Computed values

Ba-Ca-Ga compound BaCa2Ga4 (Immm) by DFT-r2SCAN → color coordinate L* 72, a* value 3, colour coordinate b* 4, CIELAB chroma C* 5
TaMnSi (tantalum manganese silicide) (P-62m) by DFT-r2SCAN → occupation n_5d per Ta atom 4.2, centroid of the occupied Ta 5d PDOS (EF = 0) -2.70 eV, occupation n_3d per Mn atom 5.8, centroid of the occupied Mn 3d PDOS (EF = 0) -2.31 eV, occupation n_3p per Si atom 3.1, centroid of the occupied Si 3p PDOS (EF = 0) -3.98 eV
Mg-Zr-Au compound MgZrAu2 (Fm-3m) by DFT-r2SCAN → shear modulus 35.8 GPa, Young's modulus 98.2 GPa, transverse contraction ratio 0.37, crystallographic density Dx 11.3 g/cm3, hydrostatic bulk modulus 127 GPa, universal anisotropy index A^U 0.97
CsK2In3Cl6 (cesium potassium indium chloride) (C2/m) by r2SCAN+rVV10 → mean Bader charge on cesium atoms 0.84 e, mean Bader charge on potassium atoms 0.85 e, mean Bader charge on indium atoms 0.76 e, mean Bader charge on chlorine atoms -0.80 e
Ca-Sc-In compound Ca4ScIn5 (P4/mmm) by DFT-r2SCAN → unscreened plasma energy of the conduction electrons 4.85 eV, minimum unscreened plasma energy over polarizations 4.03 eV, position of the lowest plasmon resonance 11.52 eV, LSPR quality factor −ε′/ε″ (λ = 633 nm) 0.36, solar absorptance αs (opaque) 37 %, visible light transmission (VLT) through a 10 nm film 29 %
Li5BSe4 (Pmmn) by DFT-r2SCAN → valence-band separation Ev1 − Ev2 0.00 eV
Cu3GeO2(PO4)2 (P21/m) by DFT-r2SCAN → largest local spin moment inside an integration sphere 0.70 μB, E(best non-AM order) − E(best AM order) -5.9 meV per magnetic atom
Ti6Ni2N (titanium nickel nitride) (C2/m) by DFT-r2SCAN → shear modulus 60.4 GPa, Young's modulus 161 GPa, transverse contraction ratio 0.33, crystallographic density Dx 5.51 g/cm3, hydrostatic bulk modulus 156 GPa, universal anisotropy index A^U 0.21